Simulation summary

| Formula | Symmetry | Method | Remark | Result |
|---|---|---|---|---|
| P6_3/mmc PdTe(10-10) grown on F-43m AlAs(110) | - | r²SCAN+rVV10 | - | shortest film–substrate distance 2.55 angstrom; interface dipole potential step ΔV 0.0644 eV |
| Cmcm TiSi2(010) grown on P-3m1 Ge2As2Te5(0001), coincidence cell 2 | - | r²SCAN+rVV10 | this method failed a lab check: work of separation | work of separation 1.25 J/m^2 |
| Pmn2_1 Cu2ZnSiS4(010)/Fm-3m HfO2(111) stack | - | r²SCAN+rVV10 with HSE06 band edges | - | valence-band edge of the film above that of the substrate 2.30 eV; conduction-band edge of the film above that of the substrate -0.436 eV |
| F-43m InP(111)A/R-3c Al2O3(0001) stack, coincidence cell 2 | - | r²SCAN+rVV10 with HSE06 band edges | - | valence-band edge of the film above that of the substrate 3.70 eV; conduction-band edge of the film above that of the substrate -3.12 eV |
| Pnma Ni2Ge(001) on top of I4/mcm Ba3SiO5(112) | - | r²SCAN+rVV10 with HSE06 band edges | this method failed a lab check: a barrier's change between two metals on one substrate | φ_Bn 3.76 eV; φ_Bp 1.18 eV |
| Ibam SiSe2(100) on R-3m AgInO2(11-20) | - | r²SCAN+rVV10 | - | work of separation 0.310 J/m^2; shortest film–substrate distance 2.84 angstrom; interface dipole potential step ΔV -0.325 eV |
| a-HfO2–Pt3Ti interface | - | DFT (r2SCAN) | a learned potential made the glass; this method failed a lab check: effective work function on HfO₂ | effective work function 4.58 eV |
| P-3m1 CaMg2Sb2(10-11) on C2/c Nb2O5(100) | - | r²SCAN+rVV10 with HSE06 band edges | - | valence-band edge of the film above that of the substrate 3.96 eV; conduction-band edge of the film above that of the substrate 1.03 eV |
| ordered Cd0.2Zn0.8S | I-4, tetragonal | DFT (r2SCAN) | - | atomic volume 21 Å^3/atom |
| Fm-3m Rb2TeCl6(110) grown on P6_3mc CdS(11-20) | - | r²SCAN+rVV10 | - | work of separation 0.156 J/m^2; shortest film–substrate distance 2.60 angstrom; interface dipole potential step ΔV -0.967 eV |
| Fm-3m Co(100) grown on Fmmm Cs2P3(001) | - | r²SCAN+rVV10 | - | shortest film–substrate distance 3.27 angstrom; interface dipole potential step ΔV 3.05 eV |
| Fd-3m Si(100) grown on F-43m GaSb(100) | - | r²SCAN+rVV10 | - | work of separation 1.61 J/m^2; shortest film–substrate distance 2.38 angstrom; interface dipole potential step ΔV 0.530 eV |